Simulation summary

A surface Ta atom (bonded to 5 N, and to F of the adsorbate; 0.5 Å below the adsorbate-free surface's top heavy atom; one of 4 alike) beside reacted SF4 (split into S (on Ta) and 4 × F (on Ta)) on clean (100) facet of the cubic polymorph of TaN (distorted structure) (0.65 nm⁻² coverage) was studied in PBEsol ΔSCF on r2SCAN+rVV10 geometries (remark: its lab check passed, but had no case like this; the thin slab distorts; the surface is metastable, as it has a lower form; the slab is probably too thin, so it may be 0.4 eV off; other products may be lower), where its core-level Ta 4f7/2 binding-energy shift (relative to the substrate's own line) equals 0.30 eV.